Calculated properties

With r²SCAN+rVV10, we obtain for tetragonal FeS (space group I-4m2, No. 119) a lead of parallel spins with both orders on one structure of -281.0 meV per magnetic atom, a change of the lead of parallel spins for each 1% more volume of 6.09 meV per magnetic atom, a size of the moments with parallel spins over that in the opposed order of 1.11, a share of the antiparallel order's lead that 1% more volume takes away of 2.2 % and a lead of the antiparallel order, with both orders on one structure of 281 meV per magnetic atom.
Calculations on triclinic Pd3BrCl5 (space group P-1, No. 2) with r²SCAN+rVV10 yield a volume of 23.6 Å³/atom.